| Compound | Symmetry | Case | Theory | Remark | Result |
|---|---|---|---|---|---|
| V8Co | I4/mmm | - | r²SCAN | - | DOS near EF (about ±0.2 eV) 1.105 states/eV per atom |
| cubic BaCoH6Na | F-43m, cubic | +3.38% shear strain between [110] and [001] | PBEsol | doubtful | conduction-band effective mass 0.93 m₀ |
| orthorhombic ordered Ta0.75Nb0.25 | Cmcm, orthorhombic | - | r²SCAN | - | DOS near EF (about ±0.2 eV) 1.252 states/eV per atom |
| orthorhombic C2N2Se3 | Pnma, orthorhombic | at 1 GPa | rVV10 | - | conduction-band effective mass 0.65 m₀ |